ScZrBi [I4/mmm, #139], neutral Bi interstitial, pure-element reservoirs, 30-atom supercell by PBEsol -> formation energy E_f 2.98 eV
Mn₃FePt₂Ni₆ [Pmm2, #25], neutral Mn-on-Pt antisite (next to 1 Fe, 3 Mn and 8 Ni), pure-element reservoirs, 24-atom supercell by PET-OMat-S (machine-learned potential) -> formation energy E_f 0.83 eV
Zr₂V₃W [R-3m, #166], neutral Zr-on-vanadium antisite, pure-element reservoirs, 24-atom supercell by BEEF-vdW (remark: doubtful: it includes the strain energy of another functional's geometry) -> formation energy E_f 0.96 eV
Y₃NiIn₃Si₂ [P31m, #157], neutral missing Y atom, pure-element reservoirs, 27-atom supercell by r2SCAN+SOC (remark: doubtful: it includes the strain energy of another functional's geometry) -> formation energy E_f 2.77 eV
double perovskite Sr₂CeIrO₆, neutral missing Ce atom, pure-element reservoirs, 40-atom supercell by PBEsol (remark: doubtful) -> formation energy E_f 8.39 eV
Hf₃Zr₃TaN₈ [R-3m, #166], neutral missing Hf atom, pure-element reservoirs, 30-atom supercell by r²SCAN (remark: doubtful) -> formation energy E_f 3.83 eV
In3GaAl2P6 [Pm], neutral P vacancy (site 2 of 6), 24-atom cell, from the pure elements by PBEsol -> formation energy E_f 2.69 eV
Nb2W3MoC6 [Pmm2], neutral Mo vacancy, 48-atom cell, from the pure elements by PBEsol -> formation energy E_f 5.53 eV
CaIr₂In₇ [I4/mmm, #139], neutral missing Ir atom, pure-element reservoirs, 30-atom supercell by SevenNet-l3i5 (machine-learned potential) -> formation energy E_f 0.60 eV
Hf₄AuS₈ [I-4m2, #119], neutral Au-on-Hf antisite, pure-element reservoirs, 26-atom supercell by PET-OMat-S (machine-learned potential) -> formation energy E_f 4.57 eV
ordered Mg₀.₄Zn₀.₆Se₀.₆Te₀.₄ [Cm, #8], neutral Te-on-Se antisite (site 3 of 3), pure-element reservoirs, 30-atom supercell by r²SCAN -> formation energy E_f 0.91 eV
Ba₂CaAu [P4/mmm, #123], neutral Ca interstitial, pure-element reservoirs, 32-atom supercell by HSE06 (remark: doubtful: it includes the strain energy of another functional's geometry) -> formation energy E_f 1.66 eV
Hf3PtSe8 [P-3m1], neutral Pt-on-Se antisite (site 4 of 4), 48-atom cell, from the pure elements by SG4 (remark: doubtful: it includes the strain energy of another functional's geometry) -> formation energy E_f 1.99 eV
Ti₆WIr₅ [Cmmm, #65], neutral missing Ir atom (site 3 of 3), pure-element reservoirs, 36-atom supercell by HSE06 (remark: doubtful: it includes the strain energy of another functional's geometry) -> formation energy E_f 1.50 eV
Pb₄Cd₃S₅Te₂ [P1, #1], neutral missing Cd atom (site 3 of 3), pure-element reservoirs, 28-atom supercell by r²SCAN (remark: doubtful: it includes the strain energy of another functional's geometry) -> formation energy E_f 2.13 eV
In4Ga3N7 [R3m], neutral In-on-Ga antisite (site 1 of 3), 42-atom cell, from the pure elements by r²SCAN -> formation energy E_f 0.76 eV